Computed values

Ti2TaNbC2 (P3m1), neutral C vacancy (next to 3 Nb and 3 Ta), 48-atom cell, from the pure elements by DFT (r2SCAN) => defect formation energy 2.83 eV
Ag1 F8 Ga1 Ni2 (Cmmm), neutral Ga antisite on the Ni site (Ga<sub>Ni</sub>), pure-element reservoirs, 24-atom supercell by r2SCAN+rVV10 (remark: doubtful: it includes the strain energy of another functional's geometry) => defect formation energy -0.15 eV
Cu1 Sb1 Ti1 (I4/mmm), neutral Cu self-interstitial (Cu<sub>i</sub>), pure-element reservoirs, 30-atom supercell by hybrid DFT (HSE06) (remark: doubtful: it includes the strain energy of another functional's geometry) => defect formation energy 1.45 eV
Al8 Cu1 Mo1 Ta1 (Cm), neutral Cu antisite on the Al site (Cu<sub>Al</sub>) (next to 7 Al, 3 Cu and 2 Mo), pure-element reservoirs, 33-atom supercell by optB88-vdW (remark: doubtful: it includes the strain energy of another functional's geometry) => defect formation energy 0.33 eV
Li4 Np1 O5 (I4/m), neutral Li self-interstitial (Li<sub>i</sub>), pure-element reservoirs, 30-atom supercell by DFT (r2SCAN) (remark: doubtful: it includes the strain energy of another functional's geometry) => defect formation energy -0.60 eV
Ge3 Sr1 Zn4 (P4/mmm), neutral Ge vacancy (V<sub>Ge</sub>) (5-fold site), pure-element reservoirs, 32-atom supercell by DFT (PBEsol) => defect formation energy 0.98 eV
Na1 O6 Pb2 Sc1 (R3), neutral O vacancy (V<sub>O</sub>) (site 1 of 2), pure-element reservoirs, 30-atom supercell by DFT (PBEsol) => defect formation energy 2.05 eV
Be1 Ge1 Na2 Se4 (I-4), neutral Na vacancy (V<sub>Na</sub>) (site 2 of 2), pure-element reservoirs, 32-atom supercell by DFT (PBEsol) => defect formation energy 2.92 eV
As2 Bi4 S3 (P-3m1), neutral As antisite on the S site (As<sub>S</sub>) (6-fold site), pure-element reservoirs, 36-atom supercell by HSE06+D3(BJ) (remark: doubtful: it includes the strain energy of another functional's geometry) => defect formation energy 1.83 eV
Pt12 W1 (Im-3), neutral H in an interstitial position (H<sub>i</sub>), supercell of 26 atoms, under tungsten-rich conditions by hybrid DFT (HSE06) (remark: doubtful: it includes the strain energy of another functional's geometry) => defect formation energy 0.02 eV
Hf1 Mg3 Sc4 (P4/mmm), neutral Sc vacancy (V<sub>Sc</sub>) (next to 4 Hf, 4 Mg and 4 Sc), pure-element reservoirs, 32-atom supercell by r2SCAN+D3(BJ)-ATM => defect formation energy 2.31 eV
Ba2 O6 Sn1 Zr1 (Fm-3m), neutral Zr antisite on the Sn site (Zr<sub>Sn</sub>), pure-element reservoirs, 40-atom supercell by rev-vdW-DF2 (remark: doubtful: it includes the strain energy of another functional's geometry) => defect formation energy -5.72 eV
Zn7S5SeTe (R3m), neutral Se-on-S antisite (site 1 of 5), 42-atom cell, from the pure elements by hybrid DFT (HSE06) (remark: doubtful: it includes the strain energy of another functional's geometry) => defect formation energy 0.16 eV
Ag1 Cd1 La1 P2 (P3m1), neutral Cd antisite on the La site (Cd<sub>La</sub>), pure-element reservoirs, 45-atom supercell by SCAN+rVV10 (remark: doubtful: it includes the strain energy of another functional's geometry) => defect formation energy 4.93 eV
K2Po (Fm-3m), neutral K vacancy, 24-atom cell, Po-rich by DFT (r2SCAN) => defect formation energy 1.21 eV
Bi1 Br6 Rh1, neutral Bi vacancy (V<sub>Bi</sub>) in a sheet, pure-element reservoirs, 32-atom supercell by PET-OMat-S (machine-learned potential) => defect formation energy 4.54 eV